Computed values

[r2SCAN+U] rhombohedral FeInF6 (space group R-3): maximum local magnetic moment = 4.11 Bohr magnetons, magnetic polarization J = 0.00 T, ferromagnetic stabilization energy relative to the lowest competing magnetic order = -4 meV per magnetic atom
[hybrid DFT (HSE06)] triclinic Ra4SrUO8 (space group P-1): calculated electronic band gap = 3.5 eV
[DFT (r2SCAN)] Ca2Ag3Zn14 (space group R-3m): ΔHf = -0.2 eV atom⁻¹
[r2SCAN+U] monoclinic SrCaMn2O6 (space group P2_1/m): ρ = 5.19 g/cc, ΔE vs. competing phases = 42 meV per atom
[r2SCAN+U] cubic tetrauranium nonaoxide (U4O9) (space group Pm-3m): net magnetization = 0.5 μB per atom
[DFT (r2SCAN)] tetragonal Zr5Os4Cu (space group P4/nmm): bulk modulus B0 = 199 GPa
[DFT (r2SCAN)] monoclinic indium germanate: ρ = 5.66 g/cc, ΔE vs. competing phases = -5 meV per atom, E_coh per atom = 4.79 eV atom⁻¹
[hybrid DFT (HSE06)] trigonal Na2PuF6 (space group P-3): calculated minimum vertical gap between the valence and conduction bands = 4.07 eV, ρ = 5.78 g/cc
[DFT (r2SCAN)] rhombohedral Pb2Mg5Se7 (space group R-3m): calculated minimum vertical gap between the valence and conduction bands = 2.01 eV
[r2SCAN+rVV10] tetragonal BaMn2OS2 (space group P4/mmm): ΔHf = -1.8 eV atom⁻¹
[r2SCAN+U+rVV10] WMoBr6 (space group P-62m): maximum local magnetic moment = 2.24 Bohr magnetons, magnetic polarization J = 0.00 T
[DFT-PBE] orthorhombic NbRhP (space group Pnma): ρ = 8.74 g/cc, ΔE vs. competing phases = -68 meV per atom, E_coh per atom = 6.32 eV atom⁻¹, N(EF) = 0.68 per eV per atom